{"formula": "GaNi6Fe5", "sg": "Immm", "xc": "DFT-r2SCAN", "shear elastic modulus [GPa]": 79.6, "modulus of elasticity [GPa]": 209, "Poisson's ratio": 0.31, "D_calc [g/cm^3]": 8.56, "bulk modulus B [GPa]": 183, "A^U": 1.0}
{"formula": "C14H16Cl2N4O4", "sg": "C2/c", "xc": "r²SCAN+rVV10", "volume [Å³/atom]": 10}
{"formula": "PtRhAs", "sg": "F-43m", "xc": "DFT-r2SCAN", "mean Rh Bader volume [Å^3]": 16.2, "mean Pt Bader volume [Å^3]": 19.2, "mean As Bader volume [Å^3]": 13.0}
{"formula": "RhY7Br12", "sg": "R-3", "xc": "r²SCAN+rVV10 shifted to the HSE06 gap", "refractive index n (λ → ∞)": 3.04, "optical permittivity ε_opt": 9.26, "refractive index at 589 nm": 2.03, "long-wavelength birefringence": 0.742, "double refraction for 589 nm light": 0.322, "lowest photon energy with direct absorption coefficient α_dir ≥ 1 μm⁻¹ [eV]": 0.51}
{"formula": "D019 SnMg3", "xc": "DFT-r2SCAN", "L*": 90, "a*": 1, "b*": -1, "C* value in CIELAB color space": 2}
{"formula": "ZrSc3As4", "sg": "Cmmm", "xc": "DFT-r2SCAN", "ratio of absorption cross-section to particle volume for a small sphere suspended in water at wavelengths of 400 to 700 nm [μm²/μm³]": 12, "ratio of absorption cross-section to particle volume for a small sphere suspended in water at wavelengths of 700 to 1350 nm [μm²/μm³]": 7.6}
{"formula": "Ru2MnMg", "sg": "P4/mmm", "xc": "DFT-r2SCAN", "real part of the dielectric function at 633 nm": -1.9, "imaginary part of the dielectric function at 633 nm": 32}
{"formula": "CrCaOTe2", "sg": "C2/m", "xc": "DFT-r2SCAN", "average QTAIM charge of Ca [e]": 1.53, "average QTAIM charge of Cr [e]": 1.18, "average QTAIM charge of O [e]": -1.38, "average QTAIM charge of Te [e]": -0.66}
{"formula": "Sc7SiS5", "sg": "Cmcm", "xc": "DFT-r2SCAN", "ratio of absorption cross-section to particle volume for a small sphere suspended in water at wavelengths of 400 to 700 nm [μm²/μm³]": 32, "ratio of absorption cross-section to particle volume for a small sphere suspended in water at wavelengths of 700 to 1350 nm [μm²/μm³]": 8.5}
{"formula": "AgCuGa2Te2Se2", "sg": "C2", "xc": "r²SCAN+rVV10", "electron band mass [mₑ]": 0.09}
{"formula": "GaAu4Mg2", "sg": "C2/m", "xc": "DFT-r2SCAN", "hyperbolic bandwidth [eV]": 0.00, "average interband dielectric loss factor ε″ over the 800–2500 nm band": 40}
{"formula": "NiTa2S5", "sg": "Cmcm", "xc": "r²SCAN+rVV10", "Im ε_inter at ħω = 0.5 eV": 5.2, "Im ε_inter at ħω = 0.75 eV": 4.5, "Im ε_inter at ħω = 1 eV": 5.9, "Im ε_inter at ħω = 1.25 eV": 6.3, "Im ε_inter at ħω = 1.5 eV": 7.5, "Im ε_inter at ħω = 2 eV": 11}
{"formula": "UIn2HgI6", "sg": "P1", "xc": "r²SCAN+U", "U-site μ_spin magnitude (incl. SOC) [μ_B]": 1.96}
{"formula": "BiSnLa4O", "sg": "Cmcm", "xc": "r²SCAN+rVV10", "net spin moment with SOC [μB per formula unit]": 1.92}
{"formula": "RhNi2Mg3", "sg": "P-3m1", "xc": "DFT-r2SCAN", "electric field gradient V_zz at Rh [×10²¹ V/m²]": -0.48, "η of the EFG at Rh": 0.00}
{"formula": "CuLa2N", "sg": "Cmcm", "xc": "DFT-r2SCAN", "L*": 70, "a*": 8, "b*": 8, "C* value in CIELAB color space": 11}